Calculated properties

| Formula | Space group | Case | Functional | VBM depth below vacuum (semi-local functional) [eV] | EA (semi-local DFT) [eV] |
|---|---|---|---|---|---|
| monoclinic Y₅ScN₆ | C2/m | (131)-oriented surface, atoms: as cut | r²SCAN+rVV10 | 3.69 | 3.19 |
| monoclinic CuInTeS | Cc | (010)-oriented surface | r²SCAN+rVV10 | 4.96 | 4.35 |